r²SCAN gives NaCeRhH6 in F-43m an average volume of sodium atoms by Bader partitioning of 8.8 Å³, an average volume of cerium atoms by Bader partitioning of 20.6 Å³, an average volume of rhodium atoms by Bader partitioning of 16.9 Å³ and an average volume of hydrogen atoms by Bader partitioning of 8.3 Å³.

r²SCAN+rVV10 gives CsK2O in P-1 an average volume of cesium atoms by Bader partitioning of 56.1 Å³, an average volume of potassium atoms by Bader partitioning of 34.9 Å³ and an average volume of oxygen atoms by Bader partitioning of 22.4 Å³.

r²SCAN predicts that La2Ru3PtGe4 in P-4m2 has an average volume of lanthanum atoms by Bader partitioning of 21.2 Å³, an average volume of ruthenium atoms by Bader partitioning of 18.8 Å³, an average volume of platinum atoms by Bader partitioning of 21.9 Å³ and an average volume of germanium atoms by Bader partitioning of 17.1 Å³.

r²SCAN gives La12MgGe5 in Immm an average volume of lanthanum atoms by Bader partitioning of 31.3 Å³, an average volume of magnesium atoms by Bader partitioning of 39.7 Å³ and an average volume of germanium atoms by Bader partitioning of 31.5 Å³.

r²SCAN gives BaPd2Si in Pnma an average volume of barium atoms by Bader partitioning of 26.9 Å³, an average volume of palladium atoms by Bader partitioning of 25.8 Å³ and an average volume of silicon atoms by Bader partitioning of 14.5 Å³.

r²SCAN predicts that Fe2AuAl in P4mm has an average volume of iron atoms by Bader partitioning of 13.0 Å³, an average volume of gold atoms by Bader partitioning of 21.9 Å³ and an average volume of aluminum atoms by Bader partitioning of 7.2 Å³.

r²SCAN gives Mg2Ni6BC in Fm-3m an average volume of magnesium atoms by Bader partitioning of 5.4 Å³, an average volume of nickel atoms by Bader partitioning of 13.9 Å³, an average volume of boron atoms by Bader partitioning of 7.8 Å³ and an average volume of carbon atoms by Bader partitioning of 8.2 Å³.

r²SCAN predicts that V12MoSi3 in Pmmm has an average volume of vanadium atoms by Bader partitioning of 11.3 Å³, an average volume of molybdenum atoms by Bader partitioning of 19.6 Å³ and an average volume of silicon atoms by Bader partitioning of 17.8 Å³.

r²SCAN gives Ca2AgZn3Ge4 in P-4m2 an average volume of calcium atoms by Bader partitioning of 14.6 Å³, an average volume of silver atoms by Bader partitioning of 20.9 Å³, an average volume of zinc atoms by Bader partitioning of 16.7 Å³ and an average volume of germanium atoms by Bader partitioning of 23.7 Å³.

r²SCAN+rVV10 gives Ca2BiSb2 in P4/mbm an average volume of calcium atoms by Bader partitioning of 15.3 Å³, an average volume of bismuth atoms by Bader partitioning of 37.5 Å³ and an average volume of antimony atoms by Bader partitioning of 41.3 Å³.

r²SCAN+rVV10 predicts that MgGa2Cl6 in C2/c has an average volume of magnesium atoms by Bader partitioning of 5.8 Å³, an average volume of gallium atoms by Bader partitioning of 15.1 Å³ and an average volume of chlorine atoms by Bader partitioning of 31.6 Å³.

r²SCAN+U gives YCu3Ni4O12 in Im-3 an average volume of yttrium atoms by Bader partitioning of 11.4 Å³, an average volume of copper atoms by Bader partitioning of 8.7 Å³, an average volume of nickel atoms by Bader partitioning of 7.1 Å³ and an average volume of oxygen atoms by Bader partitioning of 10.0 Å³.

r²SCAN gives CaMgAgGa in F-43m an average volume of calcium atoms by Bader partitioning of 13.5 Å³, an average volume of magnesium atoms by Bader partitioning of 7.7 Å³, an average volume of silver atoms by Bader partitioning of 30.9 Å³ and an average volume of gallium atoms by Bader partitioning of 32.6 Å³.

r²SCAN predicts that Ba3Sn in P63/m has an average volume of barium atoms by Bader partitioning of 39.0 Å³ and an average volume of tin atoms by Bader partitioning of 62.3 Å³.

r²SCAN+U predicts that Cu3ZnF8 in Cm has an average volume of copper atoms by Bader partitioning of 9.6 Å³, an average volume of zinc atoms by Bader partitioning of 9.0 Å³ and an average volume of fluorine atoms by Bader partitioning of 14.4 Å³.

r²SCAN+U predicts that CaCoF5 in Cm has an average volume of calcium atoms by Bader partitioning of 12.6 Å³, an average volume of cobalt atoms by Bader partitioning of 7.2 Å³ and an average volume of fluorine atoms by Bader partitioning of 14.4 Å³.

r²SCAN predicts that La4Ni2Au in Cc has an average volume of lanthanum atoms by Bader partitioning of 25.4 Å³, an average volume of nickel atoms by Bader partitioning of 24.9 Å³ and an average volume of gold atoms by Bader partitioning of 32.3 Å³.

r²SCAN+U predicts that MgFe2O4 in Cmcm has an average volume of magnesium atoms by Bader partitioning of 4.8 Å³, an average volume of iron atoms by Bader partitioning of 7.4 Å³ and an average volume of oxygen atoms by Bader partitioning of 12.1 Å³.

r²SCAN+rVV10 gives P15H in P-1 an average volume of phosphorus atoms by Bader partitioning of 21.3 Å³ and an average volume of hydrogen atoms by Bader partitioning of 9.4 Å³.

r²SCAN+rVV10 predicts that ordered Sr0.75Ca0.25Br1.5Cl0.5 in C2/m has an average volume of strontium atoms by Bader partitioning of 19.5 Å³, an average volume of calcium atoms by Bader partitioning of 13.7 Å³, an average volume of bromine atoms by Bader partitioning of 43.2 Å³ and an average volume of chlorine atoms by Bader partitioning of 38.1 Å³.

r²SCAN gives Sc2MgCBi in P4/mmm an average volume of scandium atoms by Bader partitioning of 11.8 Å³, an average volume of magnesium atoms by Bader partitioning of 6.1 Å³, an average volume of carbon atoms by Bader partitioning of 20.9 Å³ and an average volume of bismuth atoms by Bader partitioning of 42.3 Å³.

r²SCAN gives FeRhPt in Cmcm an average volume of iron atoms by Bader partitioning of 10.2 Å³, an average volume of rhodium atoms by Bader partitioning of 15.4 Å³ and an average volume of platinum atoms by Bader partitioning of 16.5 Å³.

r²SCAN predicts that RhCuZn2 in Fm-3m has an average volume of rhodium atoms by Bader partitioning of 17.1 Å³, an average volume of copper atoms by Bader partitioning of 12.0 Å³ and an average volume of zinc atoms by Bader partitioning of 11.3 Å³.

r²SCAN gives YZr2Sn in Cmcm an average volume of yttrium atoms by Bader partitioning of 18.3 Å³, an average volume of zirconium atoms by Bader partitioning of 22.1 Å³ and an average volume of tin atoms by Bader partitioning of 40.4 Å³.